Computed values

Task: estimate the r²SCAN + transition-state theory result for O-vacancy defect in a-In-Ga-Mg-O of metal composition In:Ga:Mg = 1:1:1 (atomic) (averaged across sites) (remark: a learned potential made the glass; not checked against measurements).
Answer: log10 of the vacancy hop rate (s⁻¹), lowest-barrier hop, charge state +2, 100 °C 4.7, log10 of the vacancy hop rate (s⁻¹), lowest-barrier hop, charge state +2, 250 °C 7.0 and log10 of the vacancy hop rate (s⁻¹), lowest-barrier hop, charge state +2, 400 °C 8.4

Q: What does HSE06 + transition-state theory with r²SCAN prefactors give for an O vacancy in amorphous In-Ga-Sn oxide (In:Ga:Sn = 1:1:1) (mean over sites) (remark: a learned potential made the glass; not checked against measurements)?
A: The log10 of the vacancy hop rate (s⁻¹), lowest-barrier hop, charge state +2, 100 °C is 2.5, the log10 of the vacancy hop rate (s⁻¹), lowest-barrier hop, charge state +2, 250 °C is 5.5 and the log10 of the vacancy hop rate (s⁻¹), lowest-barrier hop, charge state +2, 400 °C is 7.2.

Q: What does r²SCAN + transition-state theory give for an O vacancy trapping two H in amorphous InGaZnO4 prepared by cooling at 3 K/ps (averaged across sites) (remark: a learned potential made the glass; not checked against measurements; in r2SCAN it would probably ionise first at some sites)?
A: The log10 rate constant (s⁻¹) at 100 °C for M–H → M′–H transfer over the lowest barrier, q = 0 is 4.6.

Task: estimate the r²SCAN + transition-state theory result for interstitial O in amorphous In-Ga-Zn oxide (In:Ga:Zn = 3:2:1) (mean over sites) (remark: a learned potential made the glass; not checked against measurements; it may sooner change its charge at most sites; a lower hop is often missed).
Answer: log10 of the O-O bond-switching rate per second to another O pair over the lowest barrier, charge 0, T = 100 °C -0.8, log10 of the O-O bond-switching rate per second to another O pair over the lowest barrier, charge 0, T = 250 °C 3.2 and log10 of the O-O bond-switching rate per second to another O pair over the lowest barrier, charge 0, T = 400 °C 5.4